DFT results

rhombohedral Li₂TaNbO₆ (R3) by GGA-PBE → atomic volume 10.9 Å3/atom
tetragonal WGeSi (100) (I4mm), 6.5 Å film by GGA-PBE → workfunction 4.88 eV
rhombohedral SnGeSeTe (112̄0) (R3m), 8.5 Å film by GGA-PBEsol → IP 4.84 eV
rock-salt PbTe (001) (Fm3̄m), 16.1 Å film by vdW-DF-cx → IP 4.64 eV; vs measured: PbTe (Fm-3m): ionisation energy = 5 eV (sum of gap and electron affinity)